Compound  Space group  Theory  Elastic constant (C11) [GPa]  Elastic constant (C12) [GPa]  Elastic constant (C13) [GPa]  Elastic constant (C22) [GPa]  Elastic constant (C23) [GPa]  Elastic constant (C33) [GPa]
ZnMoO4  C2/c  r²SCAN+rVV10  234  28.3  119  42.8  32.4  168
Sc2HfNiIr2Al3  Amm2, No. 38  r²SCAN  162  147  125  203  120  184